crystal & space group & method & remark & highest phonon wavenumber at q = 0 (without LO–TO splitting) [cm-1] \\
\hline
Ca$_2$MgSe$_3$ & P$\bar{3}$m1 & r2SCAN meta-GGA & without LO-TO splitting & 290 \\